Within r²SCAN, NiZnGa (space group P42/mmc) is found to have an elastic constant (C11) of 223 GPa, an elastic constant (C12) of 26.6 GPa, an elastic constant (C13) of 83.3 GPa, an elastic constant (C33) of 259 GPa, an elastic constant (C44) of 57.0 GPa and an elastic constant (C66) of 27.1 GPa.
Y8MgAg2 (space group C2/m, no. 12) was studied in r²SCAN, where its formation energy equals -0.11 eV per atom.
RhIn6Ge2 (space group P-62m) was studied in r²SCAN, where its nearest neighbours (Rh–In) equals 2.80 Å and its nearest neighbours (In–Ge) equals 2.83 Å.
Bi3Mn2O7 (space group Cm) was studied in r2SCAN+U, where its electron effective mass equals 1.10 electron masses.
Within r²SCAN, Ca2CoIrN2 (space group Pmmm) is found to have a nearest neighbours (Co–N) of 1.78 Å, a nearest neighbours (Ir–N) of 1.86 Å and a nearest neighbours (Ca–N) of 2.54 Å.
Within r2SCAN+rVV10, BaS3 (space group P-421m) is found to have a hole mass (in the ab plane) of 1.6 m_e and a hole mass (along c) of 1.4 m_e.
Sr3Pd2Au2Ge4 (space group Immm, no. 71) was studied in r²SCAN, where its mean Bader basin volume (Sr) equals 19.1 Å³, its mean Bader basin volume (Pd) equals 27.3 Å³, its mean Bader basin volume (Au) equals 23.9 Å³ and its mean Bader basin volume (Ge) equals 22.8 Å³.
Within r²SCAN, LaAg3Ga (space group Cmcm, no. 63) is found to have a field gradient Vzz (La) of -3.57 ×10²¹ V/m², a field gradient's asymmetry (La) of 0.79, a quadrupole coupling size (La) of 17.8 MHz, a highest NQR line (La) of 3.56 MHz, a field gradient Vzz (Ga) of -1.09 ×10²¹ V/m² and a field gradient's asymmetry (Ga) of 0.99.